the reaction SiI3N(CH3)2* → SiI2N(CH3)2* + I* on Si-terminated C54-TiSi2(111) was studied in rev-vdW-DF2, where its Si-I distance in the transition state (breaking bond) equals 2.77 Å, its magnitude of the transition state's imaginary frequency (rigid slab) equals 32 cm-1, its net Bader charge on the adsorbate in the transition state equals -0.37 e and its zero-point correction to the forward barrier equals -0.01 eV.

the reaction SiF2I2* → SiF2I* + I* on Si-terminated tetragonal MoSi2(112) was studied in rev-vdW-DF2, where its Si-I distance in the transition state (breaking bond) equals 2.50 Å, its magnitude of the transition state's imaginary frequency (rigid slab) equals 80 cm-1, its net Bader charge on the adsorbate in the transition state equals -0.19 e and its zero-point correction to the forward barrier equals -0.02 eV.